TiAl3N4 (space group Pm-3m) (on the lattice of Al3InN4) was studied in LDA (VWN), where its calculated bandgap equals 0.00 eV.

Sn7Fe2La3 (space group No. 65) was studied in DFT (PBEsol), where its V/N equals 24.2 Å³ per atom.